Calculated properties

Within GFN1-xTB (tight binding), SnGe9 [No. 119] is found to have a near-Fermi-level density of states (DOS, window half-width ≈ 0.4 eV) of 0.075 states/eV per atom.
Within DFT (PBEsol), ScPd6Sn2 [No. 189] is found to have a near-Fermi-level density of states (DOS, window half-width ≈ 0.4 eV) of 0.317 states/eV per atom.
Within DFT (PBEsol), a neutral Si vacancy (site 2 of 2) in NaPd3Si2 [Imm2] (36-atom cell) is found to have a near-Fermi-level density of states (DOS, window half-width ≈ 0.4 eV) of 0.291 states/eV per atom.
A neutral Sb-on-Ti antisite defect (SbTi) (next to 4 Sb and 8 Ti) in Ti5In2Sb [No. 139] (supercell size: 32 atoms) was studied in GAM, where its near-Fermi-level density of states (DOS, window half-width ≈ 0.4 eV) equals 0.880 states/eV per atom.
Within HSE12s, Ba2Pd4ZnAs3 [P-4m2] is found to have a near-Fermi-level density of states (DOS, window half-width ≈ 0.4 eV) of 0.384 states/eV per atom.
Within DFT (PBEsol), neutral B in an interstitial position (B_{i}) in ZrTaSi [No. 129] (supercell size: 24 atoms) is found to have a near-Fermi-level density of states (DOS, window half-width ≈ 0.4 eV) of 0.429 states/eV per atom.
A neutral vacancy on the Si sublattice (VSi) (site 4 of 6) in Ge3Si6C [No. 44] (supercell size: 50 atoms) was studied in r2SCAN+SOC (remark: doubtful: the average over energy may be far from the value at the Fermi level itself, and can even change the other way), where its near-Fermi-level density of states (DOS, window half-width ≈ 0.4 eV) equals 0.060 states/eV per atom.
A Zr-on-Hf substitution (ZrHf) in Ti2HfCN2 [No. 164] (with 12.5% zirconium) was studied in DFT (r2SCAN), where its near-Fermi-level density of states (DOS, window half-width ≈ 0.4 eV) equals 0.329 states/eV per atom.